Simulation summary

- thulium copper sulfide (TmCuS2) [Pnma]: r2SCAN+rVV10 shear modulus of elasticity 37 GPa, Young's modulus 96 GPa
- titanium molybdenum boride (TiMo2B2) [P4/mbm], (221) slab: r²SCAN γ_surf 3.34 J m⁻²
- ZrVCo intermetallic [Amm2], (102) slab: r²SCAN γ_surf 2.37 J m⁻²
- ScMg2Pt [Cmcm]: r²SCAN magnetization M 0.00 Bohr magnetons per atom
- Tb2HfAl9 [P4/mmm], (110) surface: r²SCAN γ_surf 1.36 J m⁻²
- zirconium thallium carbide (Zr4TlC3) [P63/mmc], (0001) slab: GGA-PBEsol γ_surf 1.66 J m⁻²
- silver tantalum sulfide (Ag3TaS4) [P-43m], (310) slab: r²SCAN (remark: may be polar) γ_surf 0.47 J m⁻²
- AgBi3 intermetallic [Imm2], (010) slab: r²SCAN meta-GGA (r2SCAN) adsorption energy for *H 0.56 eV
- WCd16Hg15O16Se16 [P1]: r²SCAN V/N 21.7 Å³/atom
- scandium indium sulfide (Sc3InS6) [Fdd2], carriers: holes: HSE06 with spin-orbit coupling where it matters, at 300 K hole density-of-states effective mass (HSE06) 0.97 m0
- Heusler AlNbNi2(331) surface, nonmagnetic calculation: r²SCAN γ_surf 2.23 J m⁻²
- barium zirconium rhenium fluoride (Ba2Zr3ReF20) [P1]: HSE calculated energy gap 4.00 eV
- Zn5Te4S [I-4]: r2SCAN+rVV10 weighted surface energy of the Wulff shape 0.46 J m⁻², proportion of the equilibrium particle surface occupied by the dominant facet type 66 %, particle flatness (Wulff model) 1, elongation of the equilibrium morphology 1, Wadell sphericity of the Wulff polyhedron 0.90, formation energy at a particle size of 5 nm -0.499 eV per atom
- scandium gallium molybdenum oxide (ScGa15Mo8O48) [Fmm2]: r2SCANh calculated energy gap 1.92 eV
- V3GaN [Cmcm]: HSE calculated energy gap 0.00 eV
- monoclinic CoSb2(100) surface: RPBE H adsorption energy (RPBE) -0.01 eV, S adsorption energy (RPBE) -0.203 eV, RPBE adsorption energy of H relative to that of S 0.19 eV
- Ga17Nb36C18P [P-6m2]: r²SCAN magnetization M 0.00 Bohr magnetons per atom
- BaMg11Al intermetallic [C2/m]: r²SCAN calculated energy gap 0.00 eV
- Ho2O2Te(100) surface [I4/mmm]: HSE06, as a correction to r2SCAN+rVV10 (remark: 4f levels left out) IP_HSE06 4.29 eV, electron affinity χ calculated with HSE06 2.66 eV
- Cd2SiO4 [Fddd]: a fit to the RPA's screening (on r2SCAN's bands) reciprocal screening length 1.42 Å⁻¹
- radium scandium oxide (Ra2Sc2O5) [Pbam]: r²SCAN magnetization M 0.00 Bohr magnetons per atom
- copper molybdenum oxide (CuMo2O7) [P2/c], (111) slab: r²SCAN energy of adsorption Ead of H bound to an anion -1.33 eV
- gadolinium yttrium oxide (Gd3YO6) [R-3], (14-50) slab: r2SCAN+rVV10 γ_surf 1.56 J m⁻²
- Sr8Cr7O32S(-111) surface [P1], nonmagnetic calculation: r²SCAN γ_surf 0.37 J m⁻²